Computed values

Task: estimate the DFT-r2SCAN result for V_In with added H near the a-HfO₂/a-In₂O₃ interface (distance from interface 1 into the amorphous In₂O₃: 0.8 Å) (remark: one site in one model; the glass itself may hold the carrier; involves a charge at which the stack's own anions bond to each other; the same calculation in HSE06 missed its lab check).
Answer: (+2/-1) charge transition level above the VBM of amorphous In₂O₃ 0.45 eV and (+2/-2) charge transition level above the VBM of amorphous In₂O₃ 0.47 eV